{"formula": "tetragonal Au2ZnGeS4", "sg": "#121", "xc": "DFT (r2SCAN)", "V/N [Å^3/atom]": 21.2}
{"formula": "BiOBr", "sg": "Pnma", "xc": "rVV10", "lowest ω_opt(Γ) (< 0 if imaginary) [1/cm]": 35.79}